First-principles data

At the HSE06 ΔSCF on r2SCAN+rVV10 geometries level, a C atom (bonded to 3 H and C; one of 2 alike) of intact adsorbed acetylacetone (enol) on pristine surface of amorphous Al2O3 (surface coverage 0.90 nm⁻²) (remark: not checked against measurements; one small patch, and a learned potential made the glass; at best metastable, as a reacted form is lower) shows a C 1s binding energy shift referenced to gas-phase 2,4-pentanedione (C bonded to 3 H and C), mean over 2 such atoms of -0.20 eV.
According to r2SCAN ΔSCF, C on Si's site next to F on C's site in 4H-SiC [P63mc] (4H polytype, charge -3, on the Si site with 4 C at 1.89 to 1.90 Å, atom: C with 1 F at 1.42 Å and 3 Si at 1.86 to 1.87 Å, 1.4 Å from the defect) (remark: such values missed their lab check) has a C 1s core-level shift relative to the same site in the perfect crystal of 0.44 eV, a ΔEB(C 1s) relative to the perfect-crystal C site average of 0.46 eV, an initial-state component of the carbon 1s XPS chemical shift, referenced to the same crystallographic site in the defect-free host of 0.21 eV and a ΔEB(C 1s) due to final-state effects (vs. the same site in the pristine host) of 0.23 eV.
At the r2SCAN ΔSCF on r2SCAN+rVV10 geometries level, a C atom (bonded to H and 2 C, and to 2 Mo of the surface) of intact adsorbed (benzene)(1,3-cyclohexadiene)ruthenium on Mo(110), with half a layer of O in threefold hollows (2×1) (coverage 0.89 per nm²) (remark: not checked against measurements; partly dissociated, with a bond stretched by over 18%; at best metastable, as a reacted form is lower) shows a core-level C 1s binding-energy shift (relative to C bonded to H, 2 C and Ru in gaseous Ru(C6H6)(chd), a mean over 6 such atoms, after adding the adsorbate-free surface's work function) of -1.17 eV, an initial-state part of the C 1s shift (relative to C bonded to H, 2 C and Ru in gaseous Ru(C6H6)(chd), a mean over 6 such atoms, after adding the adsorbate-free surface's work function) of 1.15 eV and a final-state (screening) part of the C 1s shift (relative to C bonded to H, 2 C and Ru in gaseous Ru(C6H6)(chd), a mean over 6 such atoms, after adding the adsorbate-free surface's work function) of -2.32 eV.
At the HSE06 ΔSCF on r2SCAN+rVV10 geometries level, a C atom (in C6H18N3Zr; bonded to 3 H and C; one of 2 alike) of the adsorbed product of the step O-Zr(NEtMe)3* + NH3 → O-Zr(NH2)(NEtMe)2* + HNEtMe (earlier: Zr(NEtMe)4 binds at O-H and loses NEtMe as HNEtMe) on α-cristobalite SiO2(101) with 4.9 single silanols per nm² (coverage 0.61 per nm²) (remark: not checked against measurements; the product may have lower forms) shows a core-level C 1s binding-energy shift relative to C bonded to 3 H and C in gaseous Zr(NEtMe)4 of -0.29 eV.
At the PBEsol ΔSCF on r2SCAN+rVV10 geometries level, a C atom (bonded to H, O and 2 C; one of 4 alike) of intact adsorbed Hf(OiPr)4 on surface-hydroxylated m-HfO2(-111) (2.3 OH_t and 2.3 OH_br per nm²) (surface coverage 0.57 nm⁻²) (remark: not checked against measurements) shows a core-level C 1s binding-energy shift (relative to C bonded to H, O and 2 C in gaseous Hf(OiPr)4) of -0.36 eV.
According to PBEsol ΔSCF on r2SCAN+rVV10 geometries, a C atom (bonded to N and 3 C) of intact adsorbed tBuNH2 on pristine Rh(111) (surface coverage 1.01 nm⁻²) (remark: not checked against measurements; the hole is probably overscreened in this small cell) has a core-level C 1s binding-energy shift (relative to C bonded to N and 3 C in gaseous tBuNH2, after adding the adsorbate-free surface's work function) of -0.05 eV.
According to RPBE ΔSCF on r2SCAN+rVV10 geometries, a C atom (in C14H17Ru; bonded to H, 2 C and Ru; one of 4 alike) of reacted Ru(EtCp)2 (split into C14H17Ru (on Ta) and H (on Ta)) on pristine Ta(110) (surface coverage 0.81 nm⁻²) (remark: not checked against measurements; other products may be lower; a charge-transfer final state, so the main line may lie higher) has a core-level C 1s binding-energy shift (relative to C bonded to H, 2 C and Ru in gaseous Ru(EtCp)2, a mean over 8 such atoms, after adding the adsorbate-free surface's work function) of -0.55 eV.
According to PBEsol ΔSCF on HSE06 geometries, a C atom (bonded to 4 Si at 1.89 to 1.99 Å; 3.0 Å from the defect's centre; 1.9 Å into the 4H-SiC from the interface) at a C vacancy (charge 0; 3.7 Å into the 4H-SiC from the interface) in a stack of SiO2/4H-SiC(1-100) (remark: atoms' shifts narrowly missed their lab check; one small model of the interface) has a C 1s XPS chemical shift from the mean binding energy in the defect-free 4H-SiC interior of 0.29 eV, a carbon 1s chemical shift excluding final-state screening, referred to the average photoemission line inside the defect-free SiC (4H polytype) of 0.39 eV and a core-hole relaxation contribution to the C 1s chemical shift vs. the defect-free 4H-SiC interior average of -0.10 eV.
At the r2SCAN ΔSCF on r2SCAN+rVV10 geometries level, a C atom (in C6H17HfN2O; bonded to 3 H and N; C-N 1.45 Å) of the adsorbed product of the step O-Hf(NEtMe)3* + H2O → O-Hf(NEtMe)2(OH)* + HNEtMe (earlier: Hf(NEtMe)4 binds at O-H and loses NEtMe as HNEtMe) on amorphous InGaZnO4 surface with OH at an areal density of 6.9 nm⁻² (surface coverage 0.86 nm⁻²) (remark: not checked against measurements; one small patch, and a learned potential made the glass; the surface is metastable, as it has a lower form; the product may have lower forms) shows a core-level C 1s binding-energy shift relative to C bonded to 3 H and N in gaseous Hf(NEtMe)4, a mean over 4 such atoms of -0.99 eV, an initial-state part of the C 1s shift relative to C bonded to 3 H and N in gaseous Hf(NEtMe)4, a mean over 4 such atoms of -0.39 eV and a relaxation part of the C 1s core-level binding-energy shift relative to C with 3 H and N neighbors in isolated gas-phase tetrakis(ethylmethylamino)hafnium, averaged over 4 such atoms of -0.60 eV.
According to r2SCAN ΔSCF on r2SCAN+rVV10 geometries, a C atom (in C2H6Al; bonded to 3 H and Al; C-Al 1.95 Å) of the adsorbed product of the step O-H* + AlMe3 → O-AlMe2* + CH4 on TiN(111) covered by 2/3 ML O + 1/3 ML OH, both on the N sites that continue the bulk lattice (surface coverage 1.08 nm⁻²) (remark: not checked against measurements; an idealized termination; the product may have lower forms; the hole is probably overscreened in this small cell) has a C 1s CLS (reference: C bonded to 3 H and Al in TMAl gas, WF of the adsorbate-free surface added) of -2.60 eV and a final-state (screening) part of the C 1s shift (relative to C bonded to 3 H and Al in gaseous AlMe3, after adding the adsorbate-free surface's work function) of -1.51 eV.
According to PBEsol ΔSCF on r2SCAN+rVV10 geometries, a C atom (in C2H10N3Si; bonded to 3 H and N; one of 2 alike) of the adsorbed product of the step N-SiH(NMe2)2* + N2H4 → N-SiH(NMe2)(NHNH2)* + HNMe2 (earlier: SiH(NMe2)3 binds at N-H and loses NMe2 as HNMe2) on β-Si3N4 (0001) with surface densities of 6.0 nm⁻² for NH2 and 6.0 nm⁻² for NH (surface coverage 0.67 nm⁻²) (remark: not checked against measurements; the product may have lower forms) has a C 1s binding energy shift with respect to C bound to 3 H and one N in gaseous tris(dimethylamino)silane of -1.21 eV.
According to r2SCAN ΔSCF on r2SCAN+rVV10 geometries, a C atom (in C5H2F6O2; bonded to O and 2 C, and to Ge of the surface) of reacted hexafluoroacetylacetone (enol) (inserted into a surface Ge-Si bond) on Si0.5Ge0.5(100) with OH and H coadsorbed at the Si and Ge sites, respectively, of every dimer, on alternate sides of the row (surface coverage 0.82 nm⁻²) (remark: not checked against measurements; one random arrangement of the alloy; other products may be lower) has a C 1s core-level shift vs. gas-phase hexafluoroacetylacetone (reference C bonded to O and 2 C, 1.23, 1.43 and 1.54 Å from its non-H neighbours) of -3.31 eV, an initial-state part of the C 1s shift (relative to C bonded to O and 2 C in gaseous Hhfac, 1.23, 1.43 and 1.54 Å from its heavy neighbours) of -0.97 eV and a final-state (screening) part of the C 1s shift (relative to C bonded to O and 2 C in gaseous Hhfac, 1.23, 1.43 and 1.54 Å from its heavy neighbours) of -2.34 eV.
According to RPBE ΔSCF on r2SCAN+rVV10 geometries, a C atom (bonded to 3 C and Ru) of intact adsorbed (2,4-dimethylpentadienyl)(ethylcyclopentadienyl)ruthenium on pristine W(110) (surface coverage 0.88 nm⁻²) (remark: not checked against measurements; partly dissociated, with a bond stretched by over 18%; a charge-transfer final state, so the main line may lie higher) has a core-level C 1s binding-energy shift (relative to C bonded to 3 C and Ru in gaseous Ru(EtCp)(dmpd), 1.42, 1.43, 1.50 and 2.23 Å from its heavy neighbours, after adding the adsorbate-free surface's work function) of -0.59 eV.
According to PBEsol ΔSCF on r2SCAN+rVV10 geometries, a C atom (bonded to 2 H, O and C) of intact adsorbed SiMe3(OEt) on hydroxylated monoclinic ZrO2(-111), with 4.5 bridging OH per nm² (coverage 0.75 per nm²) (remark: not checked against measurements; a bond of the surface opens) has a core-level C 1s binding-energy shift (relative to C bonded to 2 H, O and C in gaseous SiMe3(OEt)) of -0.29 eV.
According to r2SCAN ΔSCF on r2SCAN+rVV10 geometries, a C atom (bonded to H, O and 2 C) of intact adsorbed iPrOH on fluorinated anatase TiO2 (101) with 5.2 terminal F per nm² plus 5.2 bridging F per nm² (surface coverage 0.86 nm⁻²) (remark: not checked against measurements) has a ΔEB(C 1s) relative to C(H, O, 2 C) in gaseous iPrOH of 0.59 eV, an initial-state part of the C 1s shift (relative to C bonded to H, O and 2 C in gaseous iPrOH) of 1.95 eV and a final-state (screening) part of the C 1s shift (relative to C bonded to H, O and 2 C in gaseous iPrOH) of -1.36 eV.
At the PBEsol ΔSCF on r2SCAN+rVV10 geometries level, a C atom (bonded to 2 H, N and C; C-N 1.47 Å, C-C 1.52 Å) of intact adsorbed SiH3(NEt2) on (2×2) phase of fcc-site O on Ir(111) at 1/4 ML coverage (surface coverage 0.98 nm⁻²) (remark: not checked against measurements; at best metastable, as a reacted form is lower) shows a core-level C 1s binding-energy shift (relative to C bonded to 2 H, N and C in gaseous SiH3(NEt2), after adding the adsorbate-free surface's work function) of -0.03 eV.
At the r2SCAN ΔSCF on r2SCAN+rVV10 geometries level, a C atom (in C2H5; bonded to 3 H and C) of the adsorbed product of the step ZnEt* → Zn* + Et* (earlier: ZnEt2 dissociates at its bond to Et) on pristine Co(0001) (surface coverage 1.19 nm⁻²) (remark: not checked against measurements; the product may have lower forms) shows a C 1s core-level shift vs. C bonded to 3 H and C in gaseous DEZ (adsorbate-free surface work function added) of -0.73 eV, an initial-state part of the C 1s shift (relative to C bonded to 3 H and C in gaseous ZnEt2, after adding the adsorbate-free surface's work function) of 1.68 eV and a final-state (screening) part of the C 1s shift (relative to C bonded to 3 H and C in gaseous ZnEt2, after adding the adsorbate-free surface's work function) of -2.41 eV.
According to PBEsol ΔSCF on r2SCAN+rVV10 geometries, a C atom (bonded to H, 2 C and Ru; one of 4 alike) of intact adsorbed Ru(EtCp)2 on pristine Cu(100) (surface coverage 0.99 nm⁻²) (remark: not checked against measurements; partly dissociated, with a bond stretched by over 18%; a charge-transfer final state, so the main line may lie higher) has a core-level C 1s binding-energy shift (relative to C bonded to H, 2 C and Ru in gaseous Ru(EtCp)2, a mean over 4 such atoms, after adding the adsorbate-free surface's work function) of -0.37 eV.
At the HSE06 ΔSCF on r2SCAN+rVV10 geometries level, a C atom (in C2H5; bonded to 2 H and C, and to Ga of the surface) of reacted GaEt3 (split into C4H10Ga (on As) and C2H5 (on Ga)) on clean GaAs(110) (surface coverage 0.74 nm⁻²) (remark: not checked against measurements; other products may be lower) shows a C 1s BE shift from C bonded to 2 H, C and Ga in gaseous GaEt3 of -1.43 eV.
At the RPBE ΔSCF on r2SCAN+rVV10 geometries level, a C atom (bonded to H and 2 C, and to Al and Ru of the surface; one of 2 alike) of intact adsorbed (benzene)(1,3-cyclohexadiene)ruthenium on clean RuAl(110) (surface coverage 1.00 nm⁻²) (remark: not checked against measurements; partly dissociated, with a bond stretched by over 18%; at best metastable, as a reacted form is lower) shows a core-level C 1s binding-energy shift (relative to C bonded to H, 2 C and Ru in gaseous Ru(C6H6)(chd), a mean over 6 such atoms, after adding the adsorbate-free surface's work function) of -1.10 eV.
At the PBEsol ΔSCF on r2SCAN+rVV10 geometries level, a C atom (in C5H7CuO2; bonded to 3 H and C; one of 2 alike) of the adsorbed product of the step Si-H* + Cu(acac)2 → Si-Cu(acac)* + Hacac on H-covered Si(100)-p(2×1) with all dimers doubly occupied (one H per dimer Si) (surface coverage 0.85 nm⁻²) (remark: not checked against measurements; the product may have lower forms) shows a C 1s chemical shift referenced to the carbon atom bonded to 4 H in the free CH4 molecule of -1.19 eV.
According to r2SCAN ΔSCF on r2SCAN+rVV10 geometries, a C atom (in C3H9Si; bonded to 3 H and Si, and to Y of the surface) of reacted SiMe3Cl (split into C3H9Si (on O and Y) and Cl (on Y)) on pristine bixbyite-type Y2O3(111) (surface coverage 0.52 nm⁻²) (remark: not checked against measurements; other products may be lower) has a core-level shift (CLS) of C 1s relative to the C atom with 3 H and one Si as nearest neighbors in the free Me3SiCl molecule of -0.52 eV, an initial-state C 1s binding energy shift vs. C bonded to 3 H and Si in gas-phase SiMe3Cl of 0.61 eV and a final-state (screening) part of the C 1s shift relative to C bonded to 3 H and Si in gaseous SiMe3Cl of -1.13 eV.
According to HSE06 ΔSCF on r2SCAN+rVV10 geometries, a C atom (in C5H7O2; bonded to O and 2 C; one of 2 alike) of reacted acetylacetone (enol) (split into C5H7O2 (on Zn) and H (on O)) on unfunctionalized (10-10) face of ZnO in the wurtzite structure (surface coverage 0.75 nm⁻²) (remark: not checked against measurements; other products may be lower; less sure, as electrons probably drifted into a level that the hole pulls down) has a ΔBE of C 1s with respect to C bonded to O and 2 C in isolated acetylacetone (C-O 1.25 Å, C-C 1.43 to 1.50 Å) of -0.75 eV.